First-principles data

Task: estimate the detailed balance with unit sticking on RPBE//rev-vdW-DF2 result for MoCl3 adsorbed on Si-terminated tetragonal MoSi2(112) (remark: the same calculation in rev-vdW-DF2 missed its lab check on binding energies; some starts fell apart, so it may be short-lived).
Answer: log10 of the rate constant for desorption in s⁻¹ at 200 °C -17.7, log10 of the rate constant for desorption in s⁻¹ at 300 °C -11.4 and log10 of the rate constant for desorption in s⁻¹ at 400 °C -7.1

Task: estimate the detailed balance with unit sticking on r²SCAN+rVV10//rev-vdW-DF2 result for CH3CCH adsorbed on the Mo (321) facet (remark: the same calculation in rev-vdW-DF2 missed its lab check on binding energies).
Answer: log10 of the rate constant for desorption in s⁻¹ at 200 °C -25.4, log10 of the rate constant for desorption in s⁻¹ at 300 °C -17.9 and log10 of the rate constant for desorption in s⁻¹ at 400 °C -12.7

Task: estimate the detailed balance with unit sticking on r²SCAN+rVV10//rev-vdW-DF2 result for SiH3Cl adsorbed on Si-terminated PtSi(011) (axes b < a < c) (remark: the same calculation in rev-vdW-DF2 missed its lab check on binding energies).
Answer: log10 of the rate constant for desorption in s⁻¹ at 200 °C 11.7, log10 of the rate constant for desorption in s⁻¹ at 300 °C 12.2 and log10 of the rate constant for desorption in s⁻¹ at 400 °C 12.5

Q: What does detailed balance with unit sticking on r²SCAN+rVV10//rev-vdW-DF2 give for Pt(MeCp)(CH3)3 adsorbed on Pt(111) (remark: the same calculation in rev-vdW-DF2 missed its lab check on binding energies)?
A: The log10 of the rate constant for desorption in s⁻¹ at 200 °C is -0.9, the log10 of the rate constant for desorption in s⁻¹ at 300 °C is 2.5 and the log10 of the rate constant for desorption in s⁻¹ at 400 °C is 4.8.

Task: estimate the detailed balance with unit sticking on r²SCAN+rVV10//rev-vdW-DF2 result for Hacac adsorbed on Al-terminated θ-CuAl2(001) (Hacac: acetylacetone (enol)) (remark: the same calculation in rev-vdW-DF2 missed its lab check on binding energies).
Answer: log10 of the rate constant for desorption in s⁻¹ at 200 °C -2.4, log10 of the rate constant for desorption in s⁻¹ at 300 °C 1.4 and log10 of the rate constant for desorption in s⁻¹ at 400 °C 4.0

Q: What does detailed balance with unit sticking on optB88-vdW//rev-vdW-DF2 give for RhF6 adsorption on Si-terminated MnP-type RhSi(011), axes ordered b < a < c (remark: the same calculation in rev-vdW-DF2 missed its lab check on binding energies)?
A: The log10 of the rate constant for desorption in s⁻¹ at 200 °C is -53.8, the log10 of the rate constant for desorption in s⁻¹ at 300 °C is -41.7 and the log10 of the rate constant for desorption in s⁻¹ at 400 °C is -33.3.

Q: What does detailed balance with unit sticking on optB88-vdW//rev-vdW-DF2 give for adsorbed SiH3N(C(CH3)(NCH3))(CH3) on δ-Ni2Si(100) (Ni termination, lattice parameters b < a < c) (remark: the same calculation in rev-vdW-DF2 missed its lab check on binding energies; some starts fell apart, so it may be short-lived)?
A: The log10 of the rate constant for desorption in s⁻¹ at 200 °C is -9.0, the log10 of the rate constant for desorption in s⁻¹ at 300 °C is -4.0 and the log10 of the rate constant for desorption in s⁻¹ at 400 °C is -0.6.

Task: estimate the detailed balance with unit sticking on rev-vdW-DF2 result for HCl adsorbed on Al-terminated γ-TiAl(110) (remark: this method missed its lab check on binding energies).
Answer: log10 of the rate constant for desorption in s⁻¹ at 200 °C 11.6, log10 of the rate constant for desorption in s⁻¹ at 300 °C 11.9 and log10 of the rate constant for desorption in s⁻¹ at 400 °C 12.1

Task: estimate the detailed balance with unit sticking on RPBE//rev-vdW-DF2 result for AlCl adsorbed on Al/Ir-terminated IrAl(110) (remark: the same calculation in rev-vdW-DF2 missed its lab check on binding energies).
Answer: log10 of the rate constant for desorption in s⁻¹ at 200 °C -15.0, log10 of the rate constant for desorption in s⁻¹ at 300 °C -9.6 and log10 of the rate constant for desorption in s⁻¹ at 400 °C -5.9

Task: estimate the detailed balance with unit sticking on rev-vdW-DF2 result for SiCl3F on the Si-terminated (10-12) surface of NbSi2 (remark: this method missed its lab check on binding energies).
Answer: log10 of the rate constant for desorption in s⁻¹ at 200 °C 12.5, log10 of the rate constant for desorption in s⁻¹ at 300 °C 13.1 and log10 of the rate constant for desorption in s⁻¹ at 400 °C 13.4

Task: estimate the detailed balance with unit sticking on r²SCAN+rVV10//rev-vdW-DF2 result for CH3NH2 adsorbed on Si-terminated NiSi2(111) (remark: the same calculation in rev-vdW-DF2 missed its lab check on binding energies).
Answer: log10 of the rate constant for desorption in s⁻¹ at 200 °C 4.1, log10 of the rate constant for desorption in s⁻¹ at 300 °C 6.2 and log10 of the rate constant for desorption in s⁻¹ at 400 °C 7.7

Q: What does detailed balance with unit sticking on rev-vdW-DF2 give for Ru(dmpd)2 adsorbed on Ru(0001) (dmpd: 2,4-dimethylpentadienyl) (remark: this method missed its lab check on binding energies)?
A: The log10 of the rate constant for desorption in s⁻¹ at 200 °C is 5.7, the log10 of the rate constant for desorption in s⁻¹ at 300 °C is 7.8 and the log10 of the rate constant for desorption in s⁻¹ at 400 °C is 9.3.